Computed values

| crystal | symmetry | system | method | result |
|---|---|---|---|---|
| YZnPS | R-3m | sheet, 2 layers | HISS | theoretical min. direct gap 2.365 eV; harmonic average of the effective mass of holes over crystal directions 0.234 m₀ |
| orthorhombic ScAsSe(001) surface | Pnma | 4.5 Å film | HISS | theoretical min. direct gap 1.562 eV |
| tetragonal LiCaAs(100) surface | P4/nmm | 10.5 Å film | PBEsol | theoretical min. direct gap 0.816 eV |
| tetragonal ordered Ga0.2Al0.8N(110) surface | I4/m | 4.6 Å film | PBEsol | theoretical min. direct gap 1.774 eV |
| monoclinic HgTl2SnI4(010) surface | C2/m | 4.6 Å film | HSE06 | theoretical min. direct gap 3.002 eV |
| Ca3SnSe4 | P4/mmm | (110) surface, 8.8 Å film | PBEsol | theoretical min. direct gap 0.848 eV |
| orthorhombic AgNO3(001) surface | P2_12_12 | 20.4 Å film | LDA | theoretical min. direct gap 2.098 eV |
| Rb2MgClBr3 | Immm | (100) surface, 5.0 Å film | HSE12+SOC | theoretical min. direct gap 5.430 eV |
| rhombohedral InAlAsSb(11-20) surface | R3m | 8.6 Å film | HSE06 | theoretical min. direct gap 1.749 eV |
| orthorhombic CdHg4SSe4(010) surface | Imm2 | 4.3 Å film | r2SCAN+D4 | theoretical min. direct gap 1.433 eV |
| trigonal ScGaAl2O6(10-10) surface | P-3m1 | 5.4 Å film | r2SCAN | theoretical min. direct gap 2.810 eV |
| orthorhombic SrPtO3(110) surface | Cmcm | 12.2 Å film | HSE06 | theoretical min. direct gap 1.838 eV |